crystal & symmetry & method & result \\
\hline
Nb6W & C2/m & r2SCAN & average distance from Nb to its 8 nearest neighbors 2.847 Å \\
TaNb3Ru5Co & Cm & r2SCAN & average distance from Nb to its 8 nearest neighbors 2.693 Å; average distance from Ta to its 8 nearest neighbors 2.638 Å \\
Al$_3$Co$_3$Li$_3$NbTa$_2$ & Imm2 & HSE06 & average distance from Nb to its 8 nearest neighbors 2.543 Å \\
NbTa$_2$Te$_4$ & Pm & r2SCAN & average distance from Nb to its 8 nearest neighbors 2.888 Å; average distance from Ta to its 8 nearest neighbors 2.882 Å \\